[DFT-r2SCAN] InGa5 in P4/mmm: plasma frequency = 10.88 eV, square root of the mean-square Fermi velocity = 15.2 ×10⁵ m/s, bulk resistivity × electron mean free path = 6.68 ×10⁻¹⁶ Ω m², lowest free-carrier plasma energy = 9.98 eV, highest plasma frequency ω_p in any direction = 11.30 eV, ρλ along the most favorable axis = 6.20 ×10⁻¹⁶ Ω m²
[DFT-r2SCAN] YNiRhGa2 in P4/nmm: mean Y Bader volume = 15.4 Å³, mean Ni Bader volume = 17.0 Å³, mean Rh Bader volume = 19.7 Å³, mean Ga Bader volume = 15.8 Å³
[r2SCAN+rVV10] CsAg2VSe4 in Ama2: mean atomic volume = 29.1 A^3/atom
[DFT-r2SCAN] Mn2Pt9Bi in P4/mmm: Mn magnetic moment = 4.15 μ_B